* In2AlBSb4 (space group Cm): DFT-r2SCAN electronic DOS in a window of about ±0.2 eV centered on the Fermi energy 0.050 states/eV per atom
* Sr3Y2Pt4 (space group C2/m): DFT-PBEsol electronic DOS in a window of about ±0.4 eV centered on the Fermi energy 0.566 states/eV per atom